{"formula": "cubic MnNi2Zn", "sg": "Fm-3m, No. 225", "case": "(110) facet, 6.0 Å thin film", "xc": "r²SCAN+rVV10", "surface energy γ [J/m2]": 2.24}
{"formula": "In3Al2PSb4", "sg": "R3m", "case": "(11-20) surface, 4.4 Å film", "xc": "r²SCAN+D4+SOC", "remark": "doubtful: it includes the strain energy of another functional's geometry", "surface energy γ [J/m2]": 0.50}
{"formula": "Co", "sg": "Fm-3m", "case": "(111) surface, 6.0 Å film", "xc": "MEAM (force field)", "surface energy γ [J/m2]": 1.92, "observed": "Co (Fm-3m): mean surface energy = 2.282 J/m² (high temperature, near melting point)"}
{"formula": "orthorhombic CdHg4SSe4", "sg": "Imm2, No. 44", "case": "(010) facet, 4.3 Å thin film", "xc": "PET-OMat-S (machine-learned potential)", "surface energy γ [J/m2]": 0.11}